* Al2CaSe4 [I422]: GW (G0W0 from r2SCAN) computed minimum direct band gap 4.408 eV
* Al3AsSb2 [I-4m2], (100) facet, 10.6 Å slab: HISS computed minimum direct band gap 1.758 eV